Computed values

formula & symmetry & theory & volume [Å³ per atom] \\
\hline
VAg3Se4 & No. 31 & r²SCAN+rVV10 & 24.7 \\
ZnSiP2 & P-4m2 & r2SCAN meta-GGA & 18.8 \\
Mo4Ta2Hf26C19N13 & No. 123 & r2SCAN meta-GGA & 11.8 \\
HfZr2N4 & Cmcm & HSE06 hybrid DFT & 12.0 \\
Hf2HgYN2 & No. 194 & r2SCAN meta-GGA & 15.9 \\
Ga24In7ReP32 & No. 215 & r²SCANh & 21.3 \\
InAgOF2 & No. 62 & r²SCAN+rVV10 & 13.5 \\
AlPoI & No. 62 & r²SCAN+rVV10 & 37.3 \\